Simulation summary

Q: What does PBEsol+DMFT at 600 K with a fixed double counting give for MnFe11B6 (Fmm2) (double counting: fixed, bands: pbesol, kelvin: 600)?
A: The magnetic ions' share of the states at the poorer edge of the gap by DMFT, taken as 0 if there is no gap or a wide band sets it is 0.00 %.

Task: estimate the PET-MAD, harmonic, on a structure that the potential relaxed and DFT didn't result for InTa3N6 (C2/m).
Answer: lowest optical phonon at Γ (negative if imaginary) by a learned potential 19 cm⁻¹, highest phonon at Γ without the LO shift by a learned potential 912 cm⁻¹, lowest phonon among the waves that double the cell (negative if imaginary) by a learned potential 9 cm⁻¹, most imaginary phonon (negative, or 0 if there is none) by a learned potential 0 cm⁻¹, top of the phonon spectrum by a learned potential 966 cm⁻¹ and mean phonon frequency by a learned potential 380 cm⁻¹

Q: What does r2SCAN give for Cu2GeO5Pd (P-1, No. 2)?
A: The net moment is 0.0 μB/atom.

Task: estimate the r2SCAN result for Y2Tc2O7 (yttrium technetium oxide) (Fd-3m, No. 227).
Answer: volume 12 Å³/atom

Q: What does r2SCAN give for Ca3NbO5 (Cmc21)?
A: The largest atomic moment is 0.40 μB and the magnetisation is 0.10 T.

Q: What does r²SCAN+rVV10 give for AuSbO (P21/m) (no spin)?
A: The energy of formation is -0.8 eV/atom.

Task: estimate the r²SCAN+rVV10 result for Th4AuAs3 (Pm-3m).
Answer: bulk modulus 106 GPa

Q: What does r2SCAN give for the Nb-Sn compound NbSn (P6_3/mmc, No. 194)?
A: The net moment is 0.0 μB/atom.

Q: What does r²SCAN+rVV10 give for LaAuS (R-3m)?
A: The density is 7.97 g/cm³, the energy above competing phases is 134 meV/atom, the cohesive energy is 5.32 eV/atom and the states at Fermi level is 0.33 per eV per atom.

Task: estimate the r2SCAN result for the V-W-Fe-Ga compound V3WFe8Ga4 (Pm-3m, No. 221).
Answer: volume 12 Å³/atom

Q: What does r²SCAN+rVV10 give for AsS5YZr (P2_1, No. 4)?
A: The volume is 20 Å³/atom.

Task: estimate the r²SCAN+U result for PbCuO2 (Imma).
Answer: largest altermagnetic splitting 0.30 eV, mean altermagnetic splitting 0.054 eV and lead of the best altermagnetic order over the best other 9.5 meV per magnetic atom

Q: What does r2SCAN give for the Ni-Pd-Ag compound Ni3Pd5Ag (I4mm, No. 107)?
A: The energy of formation is 0.0 eV/atom.

Task: estimate the r2SCAN result for the Ti-Mn-Rh compound TiMn2Rh (F-43m, No. 216).
Answer: density 7.42 g/cm³, energy above competing phases 62 meV/atom, cohesive energy 4.54 eV/atom and states at Fermi level 0.40 per eV per atom

Task: estimate the r2SCAN result for the Ta-Re-Os-Al compound Ta5Re2Os8Al5 (P4/mmm, No. 123).
Answer: bulk modulus 276 GPa

Q: What does r²SCAN+U give for Ni2FeRuO6 (R3)?
A: The energy of formation is -1.3 eV/atom.

In the lab, LiI (rock salt, Fm-3m) shows a band gap of 6.1 eV (mostly low-temperature values).
Q: What does r2SCAN give for zinc-blende lithium iodide (F-43m, No. 216)?
A: The calculated band gap is 5.1 eV.

Q: What does r²SCAN+rVV10 give for GeHfInNaTe6 (C2, No. 5) (nonmagnetic calculation)?
A: The calculated least direct gap is 0.28 eV.

Q: What does BEEF-vdW give for Na2BeO2 (Ibam) (compare: mixture)?
A: The formation energy in BEEF-vdW is -1.914 eV per atom, the spread of the formation energy over BEEF-vdW's ensemble is 0.273 eV per atom, the spread of the energy above the mixture of its competing phases is 14 meV per atom and the share of the ensemble in which it lies below the mixture of its competing phases is 32 %.

Q: What does r2SCAN give for Ta2OsC (tantalum osmium carbide) (P6_3/mmc, No. 194)?
A: The calculated band gap is 0.0 eV.

Q: What does r²SCAN+rVV10 give for SSbSe (C2/m, No. 12) (nonmagnetic calculation)?
A: The density is 5.13 g/cm³ and the cohesive energy is 3.10 eV/atom.

Task: estimate the r²SCAN+rVV10 result for Na4Nd3Bi3O10 (sodium neodymium bismuth oxide) (P-1, No. 2) (nonmagnetic calculation).
Answer: density 6.80 g/cm³

Q: What does r2SCAN give for Zr3Mo2Co2Si2 (zirconium molybdenum cobalt silicide) (P2_1/m, No. 11)?
A: The density is 7.51 g/cm³, the energy above competing phases is 161 meV/atom, the cohesive energy is 5.67 eV/atom and the states at Fermi level is 0.70 per eV per atom.

Q: What does r2SCAN give for the (131) surface of ThC (Cmcm)?
A: The work function is 2.7 eV.